1. C10H10ClFN2OS in P-1, #2: r2SCAN+rVV10 shifted to the HSE06 gap refractive index at 589 nm (at 43° from b) 1.59, refractive index at 589 nm (at 35° from c) 1.95, refractive index at 589 nm (at 38° from a) 2.06
2. Er2CuGe4O12 in P-1, #2: r2SCAN shifted to the HSE06 gap refractive index at 589 nm (at 32° from b) 1.71, refractive index at 589 nm (at 23° from c) 1.77, refractive index at 589 nm (at 50° from a) 1.78
3. BaCaCuO3 in C2/m: r2SCAN shifted to the HSE06 gap refractive index at 589 nm (along c) 1.95, refractive index at 589 nm (perpendicular to the bc plane) 2.11, refractive index at 589 nm (along b) 2.90
4. SrLa2RhO6 in P2_1/c, #14: r2SCAN shifted to the HSE06 gap refractive index at 589 nm (perpendicular to the bc plane) 2.35, refractive index at 589 nm (along c) 2.11, refractive index at 589 nm (along b) 2.65
5. K2SrCr2O8 in R-3m, #166: r2SCAN shifted to the HSE06 gap refractive index at 589 nm (across c) 2.01, refractive index at 589 nm (along c) 2.00
6. SrAcAgS3 in Cmcm, #63: r2SCAN+rVV10 shifted to the HSE06 gap refractive index at 589 nm (along a) 2.51, refractive index at 589 nm (along b) 2.46, refractive index at 589 nm (along c) 2.46
7. TcOF3 in P2_12_12_1, #19: r2SCAN shifted to the HSE06 gap refractive index at 589 nm (along a) 2.40, refractive index at 589 nm (along b) 2.12, refractive index at 589 nm (along c) 2.44
8. AgPdF6 in P-1, #2: r2SCAN shifted to the HSE06 gap refractive index at 589 nm (at 22° from a) 2.13, refractive index at 589 nm (at 22° from b) 2.43, refractive index at 589 nm (at 17° from c) 2.47
9. K2RuTe3O12 in R-3m, #166: r2SCAN shifted to the HSE06 gap refractive index at 589 nm (across c) 2.06, refractive index at 589 nm (along c) 2.35
10. KH3P2O6 in P21/c: r2SCAN shifted to the HSE06 gap refractive index at 589 nm (along a) 1.55, refractive index at 589 nm (along b) 1.58, refractive index at 589 nm (perpendicular to the ab plane) 1.58
11. In2HfF11 in Ibam, #72: r2SCAN shifted to the HSE06 gap refractive index at 589 nm (along a) 1.57, refractive index at 589 nm (along b) 1.87, refractive index at 589 nm (along c) 1.49
12. Zn2MnTe3 in Cc: r2SCAN+rVV10 shifted to the HSE06 gap refractive index at 589 nm (at 12° from a) 2.92, refractive index at 589 nm (at 12° from b) 2.93, refractive index at 589 nm (perpendicular to the ab plane) 2.94